With r²SCAN with spin–orbit coupling, we obtain for h-BN-type ZnO (P63/mmc) a spin splitting of the valence band of 0.00 meV, a spin-splitting coefficient αVB of 0.00 eV Å, a conduction band spin-splitting energy of 0.00 meV and a conduction band spin splitting parameter αc of 0.00 eV Å.
Calculations on CHF₂KO₄S₂ (P2₁/c) with r²SCAN with spin–orbit coupling yield a spin splitting of the valence band of 0.00 meV, a spin-splitting coefficient αVB of 0.00 eV Å, a conduction band spin-splitting energy of 0.00 meV and a conduction band spin splitting parameter αc of 0.00 eV Å.
With r²SCAN with spin–orbit coupling, we obtain for Na₄Ga₃Si₃O₁₂Cl sodalite a spin splitting of the valence band of 0.00 meV and a conduction band spin-splitting energy of 0.00 meV.
With r²SCAN with spin–orbit coupling, we obtain for KSbBrF3 (P-1) a spin splitting of the valence band of 0.00 meV, a spin-splitting coefficient αVB of 0.00 eV Å, a conduction band spin-splitting energy of 0.00 meV and a conduction band spin splitting parameter αc of 0.00 eV Å.